Simulation summary

Formula  Symmetry  Case  Method  Theoretical band gap [eV]  measured
A15 V3Al  -  -  rVV10  0.00  band gap = 0 eV (A15, a metal, no gap)
cubic cerium monoxide  #225  -1.5% biaxial strain in the (111) plane, other dimensions held  PBEsol  0.00  -